Simulation summary

amorphous Al2O3 with 7.2 OH per nm², reaction O-H* + MoO2Br2 → O-MoO2Br* + HBr at a full inhibitor layer of (dimethylamino)trimethylsilane (bound by SiMe3(NMe2) + H* → SiC3H9* + C2H7N; 2.7 per nm²), less one molecule per cell,, 1.11 nm² cell | HSE06-D3(BJ)//r²SCAN+rVV10 (remark: not checked against measurements; one patch of a glass that a learned potential made; the slab has a lower form) | transition-state energy referenced to the reactants at infinite separation: -0.93 eV | reaction barrier from the adsorbed state: 0.68 eV | inhibitor-induced shift in transition-state energy (inhibited minus uninhibited surface, each at its best site): 0.23 eV | energy of the adsorbed products relative to the separated reactants: -1.14 eV | E(separated products) − E(separated reactants): -0.68 eV
a 5-atom Ru cluster on bare WC(0001), ending in W, unreacted with the surface | PBEsol (remark: the same calculation in r2SCAN+rVV10 missed its lab check) | energy of the heaped or upright form less the flat-lying form: 2.91 eV
a-SiO2 (4.1 OH/nm²), band of the twist of SiH2 bonded to two O (mixed with the symmetric Si-O stretch of O bonded to two Si; motion of the slab's own bonds; one mode per cell) at the reacting site after the step O-H* + O-SiH3* → (O)2SiH2* + H2 (earlier: SiH3(NiPr2) binds at O-H and loses NiPr2 as HNiPr2), 1.5 nm² cell | r²SCAN+rVV10 (remark: not checked against measurements; one small patch, and a learned potential made the glass; the product may have lower forms; less sure, as it couples to atoms that were held) | out-of-plane IR intensity per cell: 2.1 km/mol
reaction NH3* → NH2* + H* on Ru(0001) precovered with 1.3 chd per nm², 1.59 nm² cell, chd: 1,3-cyclohexadiene | harmonic transition-state theory on optB88-vdW//rev-vdW-DF2 (remark: the same calculation in rev-vdW-DF2 missed its lab check on clean surfaces' barriers; the search may have missed a lower arrangement of the layer) | log10(kf/s⁻¹) at 200 °C: 2.4 | log10(kf/s⁻¹) at 300 °C: 4.2 | log10(kf/s⁻¹) at 400 °C: 5.5 | log10 of the reverse reaction rate per site in s⁻¹ at unit coverages and 300 °C: 2.3
Pbcn ZrO2 (101) slab in vacuum (8 cation layers), indexed on a 5.0 × 5.6 × 5.2 Å cell, with 3 H2O taken up on each face per 41 Å² cell | r²SCAN+rVV10 (remark: not checked against measurements; the Pbcn crystal isn't quite a minimum) | relative change in interlayer spacing from the bulk value for cation layers 1 and 2 (layer 1 at the surface, mean of the two faces): -14.5 % | relative change in interlayer spacing from the bulk value for cation layers 2 and 3 (layer 1 at the surface, mean of the two faces): 10.9 % | relative change in interlayer spacing from the bulk value for cation layers 3 and 4 (layer 1 at the surface, mean of the two faces): -11.6 % | relative change in interlayer spacing from the bulk value for cation layers 4 and 5 (layer 1 at the surface, mean of the two faces): 10.4 %
substitutional Cl at the O site in a-InGaZnO with In:Ga:Zn = 2:1:1, mean over sites | HSE06 (remark: a learned potential made the glass; not checked against measurements) | O vacancy filling energy relative to ½Cl2 (q = 0 empty, q = +1 filled, EF at the CBM, negative if exothermic): -1.59 eV | O vacancy filling energy relative to ½Cl2 (q = +2 empty, q = +1 filled, EF at the CBM, negative if exothermic): -1.73 eV
InGaZnO4 with an amorphous structure, Zn atom (neighbours O at 1.95, 1.97, 2.11 and 2.14 Å; nearest metal Zn at 2.74 Å; 2.6 Å from the defect) at an O vacancy (charge +1; the missing O was bonded to 1 Ga and 2 Zn; nearest metals Zn at 1.8 Å, Zn at 2.6 Å, Ga at 3.5 Å, Zn at 3.6 Å and Zn at 3.6 Å) | HSE06 on r²SCAN geometries (remark: a learned potential made the glass; it may ionize in a larger cell; this form is never the stable one in HSE06) | site-projected s spin magnetisation (PAW sphere): 0.022 electrons | p contribution to the atom's net spin in its projector augmented-wave (PAW) sphere: 0.026 electrons | d component of the site-projected spin magnetisation (PAW sphere): 0.019 electrons
the reaction HCOOH* → HCO* + OH* on Mo(110) precovered with 5.3 Cl per nm², 1.12 nm² cell | rev-vdW-DF2 (remark: this method missed its lab check on clean surfaces' barriers; the layer rearranges into a higher form than its reference, and a lower one may exist) | Ea from the adsorbed reactant: 0.28 eV | activation energy of the reverse reaction from the separately adsorbed products: 1.68 eV | transition-state destabilisation relative to the clean surface, both energies referenced to the gas (positive = less stable): 0.70 eV
gas-phase reaction Ta(SiH3)Cl4 → Ta(SiH3)Cl3 + Cl | r²SCAN-D4//PBE0-D3(BJ) | BDE_298: 385.1 kJ mol⁻¹
hydroxylated monoclinic HfO2(-111), with 2.3 terminal OH and 2.3 bridging OH per nm², band of the bend of OH bonded to Hf (mixed with the torsion of OH bonded to Hf; the lower in wavenumber of 2 such; one mode per cell) at the reacting site after the step Mo(CO)6 → Mo(CO)5* + CO, 1.3 nm² cell | r²SCAN+rVV10 (remark: the product may have lower forms; less sure, as it couples to atoms that were held) | band composition (share of the assigned motion): 74 %
amorphous solid Ta30Al45C25, melt-quenched | LDA on PBEsol geometries (remark: some light atoms bonded to each other; a learned potential made the glass) | density of states at the Fermi level: 0.39 states/(eV atom)
SiO2 on polar 4H-SiC surfaces, O atom (bonded to 1 H at 0.98 Å and 2 Si at 1.76 Å; 4.2 Å from the defect's centre; 4.3 Å into the amorphous SiO2 from the interface at the Si face (0001) of 4H-SiC) at an O vacancy (charge +2; 3.8 Å into the amorphous SiO2 from the interface at the C face (000-1) of 4H-SiC) in a stack | r²SCAN ΔSCF on HSE06 geometries (remark: atoms' shifts narrowly missed their lab check; one small model of the interface; atoms move off their sites; not converged with the cell's size) | O 1s binding energy shift relative to the average inside the defect-free amorphous SiO2: 3.88 eV
Ca-substituted polar orthorhombic HfO2 with Ca on 3.12% of cation sites and 1.56% of the O sites vacant to compensate it, (001) film at +2% biaxial strain, one quasi-random Hf31CaO63 cell, uniform polarization reversal with oxygen crossing the cation planes, through Pbcm | LDA (remark: the same calculation in r2SCAN+rVV10 missed its lab check; real films switch at far lower fields) | Ec (intrinsic, max. path slope, forward): 17.6 MV/cm | backward intrinsic coercive field (maximum-slope estimate from the switching path): 17.6 MV/cm
gas-phase pre-insertion complex of AlH(CH3)2 and SiF2 leading to AlH(SiF2CH3)(CH3), singlet | ωB97M-V//ωB97X-D3(BJ) (remark: not checked against measurements) | enthalpy at 298 K with respect to the infinitely separated reactants: -92.4 kJ mol⁻¹
niobium (Im-3m), rhodium on a lattice site | RPBE + defect scattering theory | residual resistivity per atomic percent in the dilute limit: 1.94 μΩ cm per at.%
bixbyite indium oxide, indium-site technetium, in its lowest form at each charge | HSE06 (remark: the supercell may bias an open shell's anisotropy; not checked against measurements) | variation in defect formation energy with Fermi level at the top of the valence band, charge state +2, isotropic volume change of -1.5%: -62 meV | variation in defect formation energy with Fermi level at the top of the valence band, charge state +2, isotropic volume change of +1.5%: 58 meV | formation energy shift for q = +2 at EF = EV under -2% in-plane biaxial strain on (001), energetically preferred orientation: -36 meV | formation energy shift for q = +2 at EF = EV under +2% in-plane biaxial strain on (001), energetically preferred orientation: 114 meV | strain-induced shift in formation energy for the lowest-energy defect orientation, uniaxial stress along [110], -1% strain, q = +2, EF = E_VBM: -7 meV | strain-induced shift in formation energy for the lowest-energy defect orientation, uniaxial stress along [110], +1% strain, q = +2, EF = E_VBM: 16 meV
an isolated pair of neutral Mn and Te atoms, lowest electronic state found, relative to the separate atoms | scalar-relativistic r²SCAN (remark: not checked against measurements) | interaction potential at an internuclear distance of 0.3 Å: 8212.8 eV | interaction potential at an internuclear distance of 0.35 Å: 5549.3 eV | interaction potential at an internuclear distance of 0.4 Å: 3892.6 eV | interaction potential at an internuclear distance of 0.45 Å: 2815.5 eV | interaction potential at an internuclear distance of 0.5 Å: 2046.7 eV | interaction potential at an internuclear distance of 0.6 Å: 1099.0 eV
the aqueous half-reaction [Ru(NH3)3(H2O)3]³⁺ + e⁻ ⇌ [Ru(NH3)3(H2O)3]²⁺ | ωB97M-V/SMD//B3LYP-D4 with no outer waters and a literature proton hydration energy (remark: this method missed its lab check; the method's mean absolute error on like measurements is 0.49 V) | standard potential E° vs. SHE: 0.74 V
OH-covered Cu2O(100) (5.6 bridging OH per nm²), a model for native Cu oxide, reaction Ru(cymene)(chd) → Ru(cymene)* + chd (with one of the surface's OH pulled off it and onto the Ru in the product's settled form; Ru(cymene)(chd) = (1,3-cyclohexadiene)(p-cymene)ruthenium), 1.43 nm² cell, gas at 10 Pa | transition-state theory on optB88-vdW//r²SCAN+rVV10 (remark: r2SCAN+rVV10 missed its lab check on sticking probabilities; a higher saddle may lie on the way; a lower path may exist; the saddle may be that of another motion; with estimated vibrations) | log10 of the back-reaction rate constant in s⁻¹ at 250 °C: 2.4 | log10 of the probability of reaction per gas-surface collision at 250 °C: -17.4
pentane-2,4-dionate on the Ir(111) surface, 1.03 nm² cell, acac: acetylacetonate | r²SCAN+rVV10//rev-vdW-DF2 (remark: not checked against measurements) | average formation energy per adsorbate at a coverage of 1.0 nm⁻², relative to gas-phase CH4, H2O and H2: 4.54 eV | average formation energy per adsorbate at a coverage of 1.9 nm⁻², relative to gas-phase CH4, H2O and H2: 4.49 eV | average formation energy per adsorbate at a coverage of 2.9 nm⁻², relative to gas-phase CH4, H2O and H2: 4.78 eV | average formation energy per adsorbate at a coverage of 3.9 nm⁻², relative to gas-phase CH4, H2O and H2: 4.90 eV
tungsten disilicide (I4/mmm), 1/2[1-11](110) slip, between atomic planes 2.27 Å apart | r2SCAN (remark: not checked against measurements) | unstable stacking fault energy γ_usf with in-plane relaxation also allowed: 2242 mJ/m² | normalized displacement at the GSFE curve maximum, with sideways relaxation also allowed: 0.72
carbon (Fd-3m), ordered alloy with tin at a site fraction x = 1/16 on the carbon sublattice, neutral C15Sn cell of symmetry F-43m, in tension along [111], other stresses relaxed | r2SCAN | lateral strain normal to both the tensile axis and [1-10] at 6.2% elongation: -1.6 % | lateral strain normal to both the tensile axis and [1-10] at 7.5% elongation: -1.9 %
gas-phase reaction TiCp2Me2 + NH3 → TiCpMe2(NH2) + CpH | r²SCAN-D4//PBE0-D3(BJ) (remark: not checked against measurements; the barrier from the reactants' complex may be much higher) | one-step activation enthalpy at 298 K relative to the separated reactants: 117.9 kJ mol⁻¹
CuAl2 (I4/mcm), Au on Al's site | optB86b-vdW on r²SCAN geometries (remark: not checked against measurements) | E_sol(Au), μ_Au = E_bulk(Au), μ_Al = E_bulk(Al): 0.10 eV
hydrogenated amorphous carbon (a-C:H) with 36% H (modelled as C96H54), one Kr atom, at one cell's bottleneck, in a ring of 17 C atoms, centred 1.51 Å from the nearest atom of the undisturbed glass, closest contact Kr to H 2.21 Å | r²SCAN on r²SCAN+rVV10 geometries (remark: not checked against measurements; the glass is a bond-switching model) | Ea for permeation (highest transition state on the easiest route through the glass vs. the free gas): 3.50 eV | migration energy Em (deepest site to the peak of the lowest-barrier path across the glass): 3.07 eV
the aqueous cleavage of the Si-O bond of SiH2(OSiH3)-OSiH3 (a cluster model of hydrogen silsesquioxane) by acid hydrolysis with H3O⁺, 3 further explicit waters, etchant at 1 mol/L, associative path | ωB97M-V/SMD//B3LYP-D4 (remark: this method missed its lab check; probably too high, as the hydronium must stay beside the bond) | Gibbs free energy of activation ΔG‡ at 25 °C for the greatest climb from the reactants or any previously reached minimum: 81.5 kJ mol⁻¹ | log₁₀(k_TST/s⁻¹) per bond (25 °C, [etchant] = 1 M): -1.5 | decimal logarithm of the second-order Eyring rate coefficient per bond in dm³ mol⁻¹ s⁻¹ at 25 °C and infinite dilution: -1.5
gaseous ZrF4(NMe3), name: tetrafluoro(trimethylamine)zirconium | binary-encounter-Bethe (BEB) theory on Hartree-Fock orbitals with an ωB97M-V threshold (remark: not checked against measurements; Hartree-Fock's electronic state may differ from DFT's) | electron-impact total ionization cross section (TICS) at 100 eV: 16.2 Å² | electron-impact total ionization cross section (TICS) at 200 eV: 14.2 Å² | electron-impact total ionization cross section (TICS) at 500 eV: 8.98 Å² | electron-impact total ionization cross section (TICS) at 1000 eV: 5.63 Å²
zincite (zinc oxide), zinc-site cobalt, charge 0, spin 3/2, about C3v symmetry, nucleus: O with 4 Zn at 1.97 to 1.98 Å, 3.22 Å from the atom with the most spin | r²SCAN on HSE06 geometries | e²qQ/h for ¹⁷O: 0.07 MHz | atomic spin population (Voronoi partitioning): 0.002 electrons
pristine TiN(100), ordered monolayer of the amine C18H39N (R-NH2 → RNH2*, R = octadecyl), 4.48 molecules per nm², 2 per cell | rev-vdW-DF2 (remark: this kind of calculation missed its lab check; such changes were mostly too negative) | Φ_coated − Φ_uncoated: -1.65 eV
alpha-silicon nitride (P31c), silicon-site indium, on the 6c site with 4 N neighbours at a mean 1.74 Å, in the growth that favours it most, with chemical potentials relative to the elements of 0 eV for In and -1.6 eV for Si | r²SCAN with HSE06 band edges (remark: not converged with the cell's size; an unsure finite-size correction; not checked against measurements) | formation energy at the VBM for charge state -3: 16.84 eV | formation energy at the VBM for charge state -4: 23.77 eV
CuAu-I ordered InGaAs2, Mn_i diffusion, an ordered alloy, path: the lowest for long-range travel within one plane, charge +2 | PBEsol (remark: not checked against measurements) | migration energy: 0.67 eV | pressure derivative of the migration barrier, dE_m/dP: 3.5 Å³ | dE_m/dε for in-plane biaxial strain, (001) plane (ε > 0 in tension): -14 meV/% | min. dE_m/dε over orientations (uniaxial stress ∥ [100], tetragonal cell, tensile ε > 0): -16 meV/% | maximum strain derivative of the migration barrier over orientations, for tensile strain under uniaxial stress along [100] of the tetragonal cell: 3 meV/%
V_N near the interface of SiO2 and Si3N4, with SiO2 on top, 3.1 Å into the amorphous Si3N4 from interface 1, at a site bonded to 3 Si | HSE06 (remark: one site in one model) | total spin moment in charge state -4: 1 μ_B | minimum silicon–silicon separation across the vacancy in the -4 charge state: 3.18 Å | highest Hirshfeld atomic spin density, on Si, q = -4: 0.39 μ_B